{"formula": "Si-doped (11-22)[1-100] symmetric tilt GB in hcp Ru", "case": "solute concentration at the boundary of 1 atom/0.95 nm²", "xc": "DFT (PBEsol)", "remark": "the same calculation in r2SCAN missed its lab check", "impurity segregation energy from substitutional solution in bulk ruthenium, energetically most favourable site (negative if bound) [eV]": -0.35}